Calculated properties

Crystal	Case	Method	Remark	Ferroelectric switching barrier [meV per formula unit]	Energy difference between the reversed and initial states at fixed dopant positions [meV per formula unit]	½ΔP on switching, c-axis component [μC cm⁻²]
polar Pca2₁ phase of Hf₀.₅Zr₀.₅O₂ with 6.25 cat.% Sr and compensating vacancies on 3.12% of O sites	biaxially strained (0%) (001) film, single Hf₁₅Zr₁₅Sr₂O₆₂ SQS, coherent polarization reversal, O-crossing path through Pbcm (cation planes traversed)	r²SCAN	not checked against measurements	142.0	0.7	63.6